First-principles data

the gas-phase reaction Rh(allyl)(chd) → Rh(allyl) + chd, chd: 1,3-cyclohexadiene by a collision-limit estimate on PBE0-D3(BJ) (remark: not checked against measurements) => common logarithm of an upper bound on the high-pressure-limit rate constant in s⁻¹ at 200 °C -7.1, common logarithm of an upper bound on the high-pressure-limit rate constant in s⁻¹ at 300 °C -2.5, common logarithm of an upper bound on the high-pressure-limit rate constant in s⁻¹ at 400 °C 0.8
gas-phase reaction Zn(SiH3)Cl → ZnCl + SiH3 by a collision-limit estimate on CCSD(T)//PBE0-D3(BJ) (remark: not checked against measurements) => common logarithm of an upper bound on the high-pressure-limit rate constant in s⁻¹ at 200 °C -15.8, common logarithm of an upper bound on the high-pressure-limit rate constant in s⁻¹ at 300 °C -9.9, common logarithm of an upper bound on the high-pressure-limit rate constant in s⁻¹ at 400 °C -5.8
the gas-phase reaction BH2(NH2) → BH(NH2) + H by a collision-limit estimate on r2SCAN-D4//PBE0-D3(BJ) (remark: not checked against measurements) => common logarithm of an upper bound on the high-pressure-limit rate constant in s⁻¹ at 200 °C -29.5, common logarithm of an upper bound on the high-pressure-limit rate constant in s⁻¹ at 300 °C -21.4, common logarithm of an upper bound on the high-pressure-limit rate constant in s⁻¹ at 400 °C -15.6
gas-phase reaction [Sc(nPr)3]2 → 2 Sc(nPr)3 by a collision-limit estimate on ωB97M-V//PBE0-D3(BJ) (remark: not checked against measurements) => common logarithm of an upper bound on the high-pressure-limit rate constant in s⁻¹ at 200 °C -2.1, common logarithm of an upper bound on the high-pressure-limit rate constant in s⁻¹ at 300 °C 1.6, common logarithm of an upper bound on the high-pressure-limit rate constant in s⁻¹ at 400 °C 4.3
gas-phase reaction [MoCl5]2 → 2 MoCl5 by a collision-limit estimate on ωB97M-V//PBE0-D3(BJ) (remark: not checked against measurements; a ground state's spin is unsure; at the collision or kT/h limit) => common logarithm of an upper bound on the high-pressure-limit rate constant in s⁻¹ at 200 °C 13.0, common logarithm of an upper bound on the high-pressure-limit rate constant in s⁻¹ at 300 °C 13.1
gas-phase reaction YBr2 → YBr + Br by a collision-limit estimate on ωB97M-V//PBE0-D3(BJ) (remark: not checked against measurements) => common logarithm of an upper bound on the high-pressure-limit rate constant in s⁻¹ at 200 °C -29.5, common logarithm of an upper bound on the high-pressure-limit rate constant in s⁻¹ at 300 °C -21.7, common logarithm of an upper bound on the high-pressure-limit rate constant in s⁻¹ at 400 °C -16.3
gas-phase reaction YCl2I → YCl2 + I by a collision-limit estimate on r2SCAN-D4//PBE0-D3(BJ) (remark: not checked against measurements) => common logarithm of an upper bound on the high-pressure-limit rate constant in s⁻¹ at 200 °C -24.5, common logarithm of an upper bound on the high-pressure-limit rate constant in s⁻¹ at 300 °C -17.4, common logarithm of an upper bound on the high-pressure-limit rate constant in s⁻¹ at 400 °C -12.4
gas-phase reaction SnHEt3 → SnHEt2 + Et by a collision-limit estimate on ωB97M(2)//PBE0-D3(BJ) (remark: not checked against measurements) => common logarithm of an upper bound on the high-pressure-limit rate constant in s⁻¹ at 200 °C -10.5, common logarithm of an upper bound on the high-pressure-limit rate constant in s⁻¹ at 300 °C -5.1, common logarithm of an upper bound on the high-pressure-limit rate constant in s⁻¹ at 400 °C -1.4